We ran HSE06 on a-In-Sn-O (In:Sn = 9:1) containing an H_i defect (remark: a learned potential made the glass; the activation energy is too high, to judge by measurements on In-Ga-Zn oxides) and found that its standard deviation over samples of the barrier to long-range migration out of the deepest site, charge state +1 is 0.18 eV.